DFT results

PBEsol on HSE06 geometries gives Zr on Al's site in α-Al2O3 in R-3c (charge 0, spin 1/2, about C1 symmetry, nucleus: Al with 6 O at 1.84 to 1.97 Å, 3.57 Å from the atom with the most spin) (remark: the sign means little, as η is near 1) a ²⁷Al C_Q of 2.42 MHz.